TaNbHf2Se6Te2 [P3m1] | r2SCAN+rVV10 | density of states within about 0.4 eV of the Fermi energy 0.376 states/eV per atom
orthorhombic Pt4SiGe [Pmn2_1] | GGA-PBEsol | density of states within about 0.4 eV of the Fermi energy 0.194 states/eV per atom
Zr3NbMg2C2 [P3m1], P3m1 order with 17% unlike pairs | HSE | density of states within about 0.4 eV of the Fermi energy 0.540 states/eV per atom
tetragonal CoZr4N5 [I4/m], moments aligned ferromagnetically | HSE | density of states within about 0.4 eV of the Fermi energy 0.165 states/eV per atom | spin polarisation of the electronic states near the Fermi level 8.76 % | largest local spin magnetic moment μ_spin 2.151 μB
monoclinic TaMo3Se6Te2 [Cm], +1% uniaxial strain parallel to [100] | rev-vdW-DF2 | density of states within about 0.4 eV of the Fermi energy 0.388 states/eV per atom
rhombohedral ZrB2C [R-3m] | r²SCAN | density of states within about 0.4 eV of the Fermi energy 0.291 states/eV per atom | G_VRH 119.4 GPa | Young's modulus (Voigt–Reuss–Hill average) 301.1 GPa | C11 527.3 GPa | C12 134.3 GPa | C13 64.68 GPa
tetragonal Ca4Cu8SiGeAs6 [I-42m] | GGA-PBEsol | density of states within about 0.4 eV of the Fermi energy 0.273 states/eV per atom
monoclinic Zr6CN5 [C2/m], +2% [010] uniaxial strain, lateral dimensions fixed | r²SCAN | density of states within about 0.4 eV of the Fermi energy 0.281 states/eV per atom | strain energy Es 6.818 meV atom⁻¹ | σ_uniaxial (tensile > 0) 8.863 GPa
orthorhombic tungsten dioxide [Pbca] | WC | density of states within about 0.4 eV of the Fermi energy 0.351 states/eV per atom
Ag2Sn3Pb [Pn-3m] | GGA-PBEsol (remark: doubtful) | density of states within about 0.4 eV of the Fermi energy 0.578 states/eV per atom
orthorhombic Cu3AsTe4 [Pmn2_1], -0.75% (001) biaxial strain | GGA-PBEsol | density of states within about 0.4 eV of the Fermi energy 0.432 states/eV per atom | strain energy Es 1.052 meV atom⁻¹ | ⟨σ∥⟩ (tension positive) -0.795 GPa
trigonal V4ZrS10 [P-3m1], -3% (0001) biaxial strain | TASK | density of states within about 0.4 eV of the Fermi energy 0.391 states/eV per atom | spin polarisation of the electronic states near the Fermi level 84.61 % | largest local spin magnetic moment μ_spin 1.332 μB
orthorhombic NbWRe2Te8 [Pmm2] | r²SCAN | density of states within about 0.4 eV of the Fermi energy 0.463 states/eV per atom
SrAu2ZnSn [F222], F222 order | r²SCAN | density of states within about 0.4 eV of the Fermi energy 0.417 states/eV per atom | ΔE vs. I-4m2 order 3.292 meV atom⁻¹
trigonal VTi2Si3C6 [P3m1], +2% [11-20] uniaxial strain, lateral dimensions fixed | HSE | density of states within about 0.4 eV of the Fermi energy 0.180 states/eV per atom
orthorhombic Ti3Ni4Ge4 [Immm], +0.5% (001) biaxial strain | vdW-DF3-opt1 | density of states within about 0.4 eV of the Fermi energy 0.608 states/eV per atom | strain energy Es 0.540 meV atom⁻¹ | ⟨σ∥⟩ (tension positive) 1.592 GPa
cubic InNi7O12 [Im-3] | r²SCAN | density of states within about 0.4 eV of the Fermi energy 0.329 states/eV per atom | spin polarisation of the electronic states near the Fermi level -10.38 % | largest local spin magnetic moment μ_spin 0.886 μB
rhombohedral Co3AgPd2Sb6 [R-3] | HSE | density of states within about 0.4 eV of the Fermi energy 0.469 states/eV per atom
orthorhombic NbWC2 [Pmm2], +1% uniaxial strain parallel to [100] | r²SCAN | density of states within about 0.4 eV of the Fermi energy 0.500 states/eV per atom | strain energy Es 2.468 meV atom⁻¹ | σ_uniaxial (tensile > 0) 7.413 GPa
CaMnRuGe2 [I-4m2], spins up-up-down | GGA-PBEsol | density of states within about 0.4 eV of the Fermi energy 0.663 states/eV per atom | spin polarisation of the electronic states near the Fermi level -3.46 % | largest local spin magnetic moment μ_spin 2.663 μB | energy difference ΔE with respect to the FM-initialised solution 140.2 meV per Mn atom
monoclinic Ag2InSn [P2_1/m] | rMS-RPBEl | density of states within about 0.4 eV of the Fermi energy 0.348 states/eV per atom
trigonal TaTi7N4 [P3m1] | rev-vdW-DF2 | density of states within about 0.4 eV of the Fermi energy 0.714 states/eV per atom
Ti6NbAl5 [P2/m] | EV93 | density of states within about 0.4 eV of the Fermi energy 0.827 states/eV per atom
Pb3Si4C5 [P3m1] | HSE | density of states within about 0.4 eV of the Fermi energy 0.207 states/eV per atom